First-principles data

compound  symmetry  theory  remark  result
Ta6Zn7  R-3m, #166  r²SCAN  -  elastic stiffness constant C11 342 GPa; elastic stiffness constant C12 101 GPa; elastic stiffness constant C13 96.9 GPa; elastic stiffness constant C33 345 GPa; elastic stiffness constant C44 98.7 GPa; elastic stiffness constant C14 -1.3 GPa
AuCN  P6mm  r2SCAN+rVV10  -  elastic stiffness constant C11 34.9 GPa; elastic stiffness constant C12 14.7 GPa; elastic stiffness constant C13 15.3 GPa; elastic stiffness constant C33 773 GPa; elastic stiffness constant C44 1.9 GPa
Hg4SiS6  Cc  r²SCAN  -  elastic stiffness constant C46 -1.3 GPa
Pd6Pt2Sn  C2/m, #12  r²SCAN  -  elastic stiffness constant C11 236 GPa; elastic stiffness constant C12 174 GPa; elastic stiffness constant C13 178 GPa; elastic stiffness constant C22 234 GPa; elastic stiffness constant C23 172 GPa; elastic stiffness constant C33 232 GPa
C8H18N2O12Se2V2  P-1  r2SCAN+U+rVV10  -  elastic stiffness constant C44 4.8 GPa; elastic stiffness constant C55 3.2 GPa; elastic stiffness constant C66 12.1 GPa; elastic stiffness constant C14 4.0 GPa; elastic stiffness constant C15 3.3 GPa; elastic stiffness constant C16 8.8 GPa
LiAg  I41/amd, #141  r²SCAN  elastically unstable  elastic stiffness constant C11 82.9 GPa; elastic stiffness constant C12 22.0 GPa; elastic stiffness constant C13 48.1 GPa; elastic stiffness constant C33 52.7 GPa; elastic stiffness constant C44 26.2 GPa; elastic stiffness constant C66 -3.4 GPa
MnRuRh6  P4/mmm, #123  r²SCAN  -  elastic stiffness constant C11 478 GPa; elastic stiffness constant C12 101 GPa; elastic stiffness constant C13 182 GPa; elastic stiffness constant C33 412 GPa; elastic stiffness constant C44 193 GPa; elastic stiffness constant C66 101 GPa
Fe2Ir  Cmcm, #63  r²SCAN  -  elastic stiffness constant C11 333 GPa; elastic stiffness constant C12 167 GPa; elastic stiffness constant C13 188 GPa; elastic stiffness constant C22 368 GPa; elastic stiffness constant C23 94.3 GPa; elastic stiffness constant C33 400 GPa